According to DFT-r2SCAN, MgPd6Te2 (space group P-62m) has a bulk modulus of 120 GPa.
At the DFT-r2SCAN level, Ni (space group Fm-3m) shows an electrons per atom (filled shells, Ni 3d) of 8.8 and a band centre from the Fermi level (filled shells, Ni 3d) of -2.42 eV.
According to r2SCAN+rVV10, triclinic C16H16BrNO2 (space group #2) has a distance to the next valence band of 0.12 eV.
According to GW (G0W0@r2SCAN), B1 BaSe has a calculated least direct gap of 3.80 eV, a quasiparticle weight at valence top of 0.78, a quasiparticle weight at conduction bottom of 0.82, a calculated band gap with spin-orbit coupling of 3.45 eV and a calculated least direct gap with spin-orbit coupling of 3.65 eV. Measurements on BaSe (Fm-3m) find a smallest direct gap of 3.66 eV (NaCl structure, 2 K, at X) and a band gap of 3.42 eV (NaCl type, single crystal, 2 K, indirect, X conduction band to Gamma valence band).
At the DFT-HSE06 level, monoclinic K2Na2CeS4 (space group #12) shows a calculated least direct gap of 2.43 eV, a calculated band gap with spin-orbit coupling of 2.09 eV and a calculated least direct gap with spin-orbit coupling of 2.30 eV.
At the r2SCAN+rVV10 level, monoclinic C3H9BF3P (space group #11) shows an electrons per atom (filled shells, P 3p) of 2.7, a band centre from the valence band top (filled shells, P 3p) of -3.64 eV, an electrons per atom (filled shells, F 2p) of 5.5 and a band centre from the valence band top (filled shells, F 2p) of -3.71 eV.
According to DFT-r2SCAN, monoclinic Ag3Zn2F8 (space group #12) has an other spins edge below the valence band top of 0.04 eV and an other spins edge above the conduction band bottom of 1.75 eV.
At the DFT-r2SCAN level, tetragonal Ti2CoNi (space group #123) shows a colour CIELAB (L*) of 71, a colour CIELAB (a*) of 3, a colour CIELAB (b*) of -8 and a colour CIELAB (C*) of 9.
According to DFT-r2SCAN, orthorhombic Rh6CuGa5 (space group #65) has a mean Bader basin volume (Rh) of 16.0 Å³, a mean Bader basin volume (Cu) of 10.6 Å³ and a mean Bader basin volume (Ga) of 10.7 Å³.
At the DFT-r2SCAN level, Sr2YPaN4 (space group P2/m) shows a distance to the next valence band of 0.29 eV.
According to r2SCAN shifted to the HSE06 gap, LiCePO (space group P4/nmm) has a calculated onset above band gap of 0.01 eV, an onset of direct absorption at 10 per μm of 1.08 eV, a direct absorption at 589 nm of 71 per μm and an efficiency of an ideal solar cell 0.5 μm thick by direct absorption of 15.7 %.
At the DFT-r2SCAN level, cubic CaPd3S4 (space group #223) shows a volume of 18 Å³ per atom.